Simulation summary

At the CCSD(T)//PBE0-D3(BJ) level, the gas-phase reaction Sb(iPr)Cl2 → SbCl2 + iPr shows a bond dissociation enthalpy at 298 K of 232.7 kJ/mol.

At the CCSD(T)//PBE0-D3(BJ) level, the gas-phase reaction GeMe3(OCH2CF3) → GeMe3 + OCH2CF3 (remark: not checked against measurements) shows a bond dissociation enthalpy at 298 K of 416.8 kJ/mol.

At the ωB97M(2)//PBE0-D3(BJ) level, the gas-phase reaction Mg(acac)2(NH3) → Mg(acac)2 + NH3 (acac: acetylacetonato) (remark: not checked against measurements) shows a bond dissociation enthalpy at 298 K of 51.7 kJ/mol.

According to r2SCAN-D4//PBE0-D3(BJ), the gas-phase reaction Co(CO)2(NO)(SMe2) → Co(CO)2(NO) + Me2S (remark: this method missed its lab check; the program warned about an electronic state) has a bond dissociation enthalpy at 298 K of 138.9 kJ/mol.

According to ωB97M-V//PBE0-D3(BJ), the gas-phase reaction In(OMe) → In + OMe (remark: not checked against measurements; spin-orbit coupling is treated only roughly) has a bond dissociation enthalpy at 298 K of 324.8 kJ/mol, a Gibbs energy of reaction at 298 K and 1 bar of 295 kJ/mol, a Gibbs energy of reaction at 500 K and 1 bar of 272 kJ/mol and a Gibbs energy of reaction at 700 K and 1 bar of 249 kJ/mol.

According to ωB97M-V//PBE0-D3(BJ), the gas-phase reaction CH2F2 → CH2F + F has a bond dissociation enthalpy at 298 K of 497.1 kJ/mol, a Gibbs energy of reaction at 298 K and 1 bar of 455 kJ/mol, a Gibbs energy of reaction at 500 K and 1 bar of 425 kJ/mol and a Gibbs energy of reaction at 700 K and 1 bar of 394 kJ/mol.

At the ωB97M-V//PBE0-D3(BJ) level, the gas-phase reaction HfCp(OMe)3 → HfCp(OMe)2 + OMe (remark: not checked against measurements) shows a bond dissociation enthalpy at 298 K of 463.1 kJ/mol, a Gibbs energy of reaction at 298 K and 1 bar of 411 kJ/mol, a Gibbs energy of reaction at 500 K and 1 bar of 374 kJ/mol and a Gibbs energy of reaction at 700 K and 1 bar of 336 kJ/mol.

According to PBE0-D3(BJ), the gas-phase reaction W(CO)5(SMe2) → W(CO)4(SMe2) + CO (remark: this method missed its lab check) has a bond dissociation enthalpy at 298 K of 185.9 kJ/mol and a reaction entropy at 298 K and 1 bar of 157 J/(mol K).